formula & system & method & remark & smallest P-Si spacing around the P solute [Å] & smallest P-Cu spacing around the P solute [Å] & atoms-in-molecules (AIM) charge of the P solute atom [e] & on-site moment of the P solute by Hirshfeld population analysis [μ_B] & Voronoi polyhedral volume of the P solute atom [Å^3] \\
\hline
Cu(111)/Si-terminated 3C-SiC(111) coincidence interface containing P & lowest-energy site, one solute atom per 0.72 nm², 13:9 surface unit cell match, twist angle 13.9°, SiC strain -1.4% and -1.4% & r2SCAN & an idealized interface, with no sites tried inside the SiC & 2.32 & 2.51 & -0.96 & 0.00 & 12.2 \\